Calculated properties

Mn3CoAsP3 (space group #6) / r2SCAN / ρλ along the worst axis: 153 ×10⁻¹⁶ Ω m²
Ta2NbCr (space group #123) / r2SCAN / net magnetic moment μ: 0.0 μB per atom
Fr2HoAgF6 (space group #225) / r2SCAN / average electron effective mass: 0.46 m₀
La6As2Se3S (space group #12) / r²SCAN+rVV10 / shear elastic modulus: 41.5 GPa / Young's modulus of elasticity: 105 GPa / Poisson's ratio ν: 0.27 / density: 6.17 g/cm^3 / bulk modulus −V(∂P/∂V): 75.5 GPa / universal elastic anisotropy index: 1.7
La2Pt3GeSi4 (space group P-4m2) / r2SCAN / E_form: -1.0 eV atom⁻¹
TlNbOI4 (space group #5) / r²SCAN+rVV10 shifted to the HSE06 gap / refractive index extrapolated to infinite wavelength: 2.79 / clamped-ion dielectric permittivity ε(∞): 7.81 / n(589 nm): 2.64 / optical birefringence (λ → ∞): 0.578 / birefringence Δn at 589 nm: 0.414 / E_onset (direct absorption, α = 1/μm): 1.28 eV
Mg6AgIn5 (space group #65) / r2SCAN / abs. cross section per particle volume (small sphere in water, 400–700 nm): 6.3 μm²/μm³ / abs. cross section per particle volume (small sphere in water, 700–1350 nm): 2.7 μm²/μm³
Na2ZnPH (space group #11) / HSE06 / theoretical band gap: 2.2 eV
CuTiSnS4 (space group #74) / r2SCAN / magnitude of the Ti quadrupole coupling constant: 17.1 MHz / highest-frequency Ti NQR line: 3.62 MHz / electric field gradient Vzz at Sn: -1.11 ×10²¹ V/m² / quadrupole asymmetry parameter for tin: 0.44
AcTc2O8Br (space group C2/m) / r2SCAN / Ac 6d electron count per atom (filled states): 1.0 / occupied Ac 6d band center relative to the valence band maximum: -3.15 eV / Ac 5f electron count per atom (filled states): 0.4 / occupied Ac 5f band center relative to the valence band maximum: -2.48 eV / Tc 4d electron count per atom (filled states): 4.2 / occupied Tc 4d band center relative to the valence band maximum: -5.29 eV
Ca3NpHf2N6 (space group C2/m), 237Np Mössbauer spectrum / r2SCAN / Np isomer shift relative to NpAl2: -16 mm/s
Ag2Zn2Al3 (space group #14) / r2SCAN / Ag 4d electron count per atom (filled states): 9.8 / centre of gravity of the occupied Ag 4d states with respect to the Fermi energy: -5.62 eV / Zn 3d electron count per atom (filled states): 10 / centre of gravity of the occupied Zn 3d states with respect to the Fermi energy: -8.06 eV / Al 3p electron count per atom (filled states): 2.6 / centre of gravity of the occupied Al 3p states with respect to the Fermi energy: -4.05 eV
Sr2La2Cr3MoO12 (space group C2/m) / r²SCAN+U / electric field gradient Vzz at Sr: -1.50 ×10²¹ V/m² / quadrupole asymmetry parameter for strontium: 0.13 / magnitude of the Sr quadrupole coupling constant: 11.0 MHz / highest-frequency Sr NQR line: 1.84 MHz / electric field gradient Vzz at La: -7.66 ×10²¹ V/m² / quadrupole asymmetry parameter for lanthanum: 0.23
Sr3FeScO6 (space group R-3c) / r²SCAN+U / distance to the convex hull: 11 meV atom⁻¹ / density: 5.07 g/cm^3
Ti2VO6 (space group #58) / HSE06 / theoretical band gap: 2.8 eV
Y2ScMg8 (space group #12) / r2SCAN / abs. cross section per particle volume (small sphere in water, 400–700 nm): 18 μm²/μm³ / abs. cross section per particle volume (small sphere in water, 700–1350 nm): 4.4 μm²/μm³
C10H6CrO5 (space group #2) / r²SCAN+rVV10 / effective electron mass along a direction 4° from [010]: 10 m₀ / me* at 6° from the (100) plane normal: 16 m₀
GaGe2Bi (space group #122) / r²SCAN+rVV10 (remark: metallic, and in good metals electrons carry most of the heat) / B/G ratio: 1.77 / longitudinal wave speed cL: 3.86 km s⁻¹ / speed of sound (transverse waves): 2.19 km s⁻¹ / mean sound speed: 2.43 km s⁻¹ / θD: 241 K / minimal lattice thermal conductivity (k_min): 0.51 W/m·K
AmVO4 (space group Fddd) / r2SCAN / theoretical smallest direct band-gap energy Eg,dir: 0.70 eV / theoretical E_gap with SO coupling: 0.50 eV
Zr5Sn3Te (space group #193) / r2SCAN / ρλ along the worst axis: 49.9 ×10⁻¹⁶ Ω m²
Y6Pt13Ga4 (space group #229) / r2SCAN / ε2 at 3 eV excluding the intraband (Drude) term: 17 / ε2 at 5 eV excluding the intraband (Drude) term: 6.9
SrFe(SeO4)2 (space group P-1) / r²SCAN+U / E_form: -1.5 eV atom⁻¹
Ti2Pt2InAl (space group #187) / r2SCAN / magnitude of the In quadrupole coupling constant: 283 MHz / highest-frequency In NQR line: 47.2 MHz / electric field gradient Vzz at Al: 2.78 ×10²¹ V/m² / quadrupole asymmetry parameter for aluminum: 0.04 / magnitude of the Al quadrupole coupling constant: 9.86 MHz / highest-frequency Al NQR line: 2.96 MHz
Y8In2Ga (space group #12) / r2SCAN / ρλ along the worst axis: 48.6 ×10⁻¹⁶ Ω m² / transport spin polarization Pt: -3 %